Calculated properties

## HNEt2 adsorbed on α-quartz SiO2(0001) with 9.7 geminal silanols per nm², coverage 0.70 per nm², reacted: C4H12N (with H from the surface, unbound)
rev-vdW-DF2//r2SCAN+rVV10 results
remark: the same calculation in r2SCAN+rVV10 missed its lab check; other products may be lower
reaction energy for chemisorption from the gas, with reaction at the surface (negative = exothermic): -0.92 eV

## CF₂ at the mono-H-terminated Si(111) surface, one H per topmost Si, coverage 0.87 per nm², reacted: CHF2 (with H from the surface, on Si)
ωB97M-V//r2SCAN+rVV10 results
remark: not checked against measurements; other products may be lower
reaction energy for chemisorption from the gas, with reaction at the surface (negative = exothermic): -2.57 eV